Computed values

Pb$_{2}$BiTaO$_{6}$ (R$\bar{3}$) / r²SCAN / density-of-states mass of conduction electrons: 0.78 m₀ / N$_{c}$ at 300 K: 1.7e+19 cm^-3 / spacing of the two lowest CBs: 1.20 eV / hole effective mass m$_{h}$*: 0.60 m₀ / density-of-states mass m$_{d}$* for holes: 1.3 m₀ / effective density of states in the valence band at 300 K: 3.8e+19 cm^-3
Ce$_{2}$O$_{2}$BrCl (P4mm) / r²SCAN+U / density-of-states mass of conduction electrons: 1.1 m₀ / N$_{c}$ at 300 K: 3.1e+19 cm^-3 / CB1–CB2 separation within the CBM spin channel: 0.12 eV / separation between the spin-up and spin-down conduction band minima: 0.51 eV / hole effective mass m$_{h}$*: 14 m₀ / density-of-states mass m$_{d}$* for holes: 7.6 m₀
C$_{14}$H$_{30}$O$_{22}$S$_{2}$Zn (P$\bar{1}$) / r²SCAN+rVV10 / density-of-states mass of conduction electrons: 5.8 m₀ / N$_{c}$ at 300 K: 3.5e+20 cm^-3 / spacing of the two lowest CBs: 0.32 eV / hole effective mass m$_{h}$*: 10 m₀ / density-of-states mass m$_{d}$* for holes: 10 m₀ / effective density of states in the valence band at 300 K: 8e+20 cm^-3
Ca$_{3}$Cu$_{3}$(PO$_{4}$)$_{4}$ (P2$_{1}$/c) / r²SCAN / density-of-states mass of conduction electrons: 12 m₀ / N$_{c}$ at 300 K: 1.1e+21 cm^-3 / CB1–CB2 separation within the CBM spin channel: 0.00 eV / separation between the spin-up and spin-down conduction band minima: 0.03 eV / hole effective mass m$_{h}$*: 4.6 m₀ / density-of-states mass m$_{d}$* for holes: 5.8 m₀
C16H10FNOS (P-1) / r²SCAN+rVV10 / density-of-states mass of conduction electrons: 5.0 m₀ / N$_{c}$ at 300 K: 2.8e+20 cm^-3 / spacing of the two lowest CBs: 0.26 eV / hole effective mass m$_{h}$*: 5.2 m₀ / density-of-states mass m$_{d}$* for holes: 4.9 m₀ / effective density of states in the valence band at 300 K: 2.7e+20 cm^-3
Rb$_{4}$BeBr$_{6}$ (Cm) / r²SCAN+rVV10 / density-of-states mass of conduction electrons: 0.39 m₀ / N$_{c}$ at 300 K: 6e+18 cm^-3 / spacing of the two lowest CBs: 1.75 eV / hole effective mass m$_{h}$*: 9.1 m₀ / density-of-states mass m$_{d}$* for holes: 13 m₀ / effective density of states in the valence band at 300 K: 1.2e+21 cm^-3
Sr$_{3}$Nd$_{2}$UAs$_{6}$ (C2/m) / r²SCAN+rVV10 / density-of-states mass of conduction electrons: 12 m₀ / N$_{c}$ at 300 K: 1.1e+21 cm^-3 / spacing of the two lowest CBs: 0.13 eV / hole effective mass m$_{h}$*: 1.1 m₀ / density-of-states mass m$_{d}$* for holes: 3.0 m₀ / effective density of states in the valence band at 300 K: 1.3e+20 cm^-3
cubic ScN / r²SCAN / density-of-states mass of conduction electrons: 0.74 m₀ / N$_{c}$ at 300 K: 1.6e+19 cm^-3 / spacing of the two lowest CBs: 4.65 eV / hole effective mass m$_{h}$*: 0.42 m₀ / density-of-states mass m$_{d}$* for holes: 0.98 m₀ / effective density of states in the valence band at 300 K: 2.4e+19 cm^-3
Sr$_{2}$TiSnO$_{6}$ (C2/m) / r²SCAN / density-of-states mass of conduction electrons: 1.4 m₀ / N$_{c}$ at 300 K: 4.3e+19 cm^-3 / spacing of the two lowest CBs: 0.01 eV / hole effective mass m$_{h}$*: 1.8 m₀ / density-of-states mass m$_{d}$* for holes: 5.1 m₀ / effective density of states in the valence band at 300 K: 2.9e+20 cm^-3
RbNpSe2 (R-3m) / r²SCAN+rVV10 / density-of-states mass of conduction electrons: 0.85 m₀ / N$_{c}$ at 300 K: 2e+19 cm^-3 / CB1–CB2 separation within the CBM spin channel: 0.50 eV / separation between the spin-up and spin-down conduction band minima: 0.48 eV / hole effective mass m$_{h}$*: 1.1 m₀ / density-of-states mass m$_{d}$* for holes: 0.70 m₀
Sr2SiS4 (Ama2) / r²SCAN+rVV10 / density-of-states mass of conduction electrons: 3.0 m₀ / N$_{c}$ at 300 K: 1.3e+20 cm^-3 / spacing of the two lowest CBs: 0.00 eV / hole effective mass m$_{h}$*: 1.8 m₀ / density-of-states mass m$_{d}$* for holes: 1.8 m₀ / effective density of states in the valence band at 300 K: 5.9e+19 cm^-3
Cs$_{2}$TeSe$_{4}$ (C2/m) / r²SCAN+rVV10 / density-of-states mass of conduction electrons: 0.64 m₀ / N$_{c}$ at 300 K: 1.3e+19 cm^-3 / spacing of the two lowest CBs: 0.82 eV / hole effective mass m$_{h}$*: 0.94 m₀ / density-of-states mass m$_{d}$* for holes: 2.7 m₀ / effective density of states in the valence band at 300 K: 1.1e+20 cm^-3
Rb$_{3}$Cd$_{2}$NiF$_{9}$ (P$\bar{3}$m1) / r²SCAN+U / density-of-states mass of conduction electrons: 0.48 m₀ / N$_{c}$ at 300 K: 8.3e+18 cm^-3 / CB1–CB2 separation within the CBM spin channel: 0.88 eV / hole effective mass m$_{h}$*: 3.2 m₀ / density-of-states mass m$_{d}$* for holes: 8.4 m₀ / effective density of states in the valence band at 300 K: 6.1e+20 cm^-3
ZnTiO$_{3}$ (R$\bar{3}$c) / r²SCAN / density-of-states mass of conduction electrons: 5.3 m₀ / N$_{c}$ at 300 K: 3.1e+20 cm^-3 / spacing of the two lowest CBs: 0.00 eV / hole effective mass m$_{h}$*: 1.8 m₀ / density-of-states mass m$_{d}$* for holes: 4.2 m₀ / effective density of states in the valence band at 300 K: 2.2e+20 cm^-3
orthorhombic BeSiN$_{2}$ / r²SCAN / density-of-states mass of conduction electrons: 0.78 m₀ / N$_{c}$ at 300 K: 1.7e+19 cm^-3 / spacing of the two lowest CBs: 0.22 eV / hole effective mass m$_{h}$*: 1.6 m₀ / density-of-states mass m$_{d}$* for holes: 2.5 m₀ / effective density of states in the valence band at 300 K: 9.7e+19 cm^-3
K$_{3}$Er$_{3}$NpS$_{8}$ (R$\bar{3}$m) / r²SCAN+rVV10 / density-of-states mass of conduction electrons: 7.5 m₀ / N$_{c}$ at 300 K: 5.2e+20 cm^-3 / CB1–CB2 separation within the CBM spin channel: 0.04 eV / hole effective mass m$_{h}$*: 9.3 m₀ / density-of-states mass m$_{d}$* for holes: 6.7 m₀ / effective density of states in the valence band at 300 K: 4.4e+20 cm^-3